## monoclinic K₅H₃F₂ (space group C2/m), (010) surface plane, film 7.7 angstroms in thickness
SevenNet-l3i5 (machine-learned potential) results
surface energy γ: 0.4 J m⁻²

## monoclinic Na₂TiNi₂S₄ (space group C2/m), (010) surface plane, film 7.0 angstroms in thickness
PBEsol results
density of states within about 0.2 eV of the Fermi energy: 0.852 states/eV per atom

## InSnBr3 (space group R3c)
PBEsol results
a-axis lattice constant: 7.965 angstrom
c-axis length: 19.71 angstrom

## rhombohedral Zr₂Ir₃In₂ (space group R-3m), neutral vacant Ir site (Va_Ir) (11-fold site), 28 atoms per supercell, pure elements as reference
HSE06 results
remark: doubtful: it includes the strain energy of another functional's geometry
ΔEf: 2.4 eV

## monoclinic Y₃Zn₂Si₄ (space group C2/m), (010) surface plane, film 8.1 angstroms in thickness
r²SCAN results
surface energy γ: 1.3 J m⁻²

## monoclinic Cs₂ZrCl₄Br₂ (space group C2/m), (110) surface plane, film 12.7 angstroms in thickness
PBEsol results
CBM depth below vacuum: 2.8 eV

## rhombohedral In₄GaTe₃Se₂ (space group R-3m), (11-20) surface plane, film 8.4 angstroms in thickness
WC results
computed band-gap energy: 0.0 eV

## Y2Rh3PdIn2 (space group P3m1), neutral Pd-on-Rh antisite (next to 3 In, 1 Pd, 3 Rh and 4 Y), 32-atom cell
HISS results
density of states within about 0.4 eV of the Fermi energy: 0.422 states/eV per atom

## Sc₃Ru₂NiSn₃, (10-10) surface slab, with a thickness of about 13 Å, orientation given in the ordered crystal's own axes
MGGAC results
density of states within about 0.2 eV of the Fermi energy: 0.779 states/eV per atom

## tetragonal Ti₂Ag₃ (space group P4/nmm), (100) surface plane, film 8.3 angstroms in thickness
PBEsol results
remark: doubtful
work function: 4.0 eV

## cubic perovskite BaZrO₃, O-site Si (Si_O), 8.33% Si-doped
DD-PBE0 results
remark: doubtful
computed largest gap near EF: 1.844 eV
experiment: undoped BaZrO3 (cubic perovskite, Pm-3m): band gap = 5.3 eV

## monoclinic Cu₂In₂Sb (space group C2/m)
PBEsol results
bulk modulus B0: 68 GPa